Simulation summary

With DFT (PBEsol), we obtain for RhCo (P6̄m2) ((0001)-plane biaxial strain: +3%, cell clamped out of plane) a magnetic moment of 1.26 μB/atom.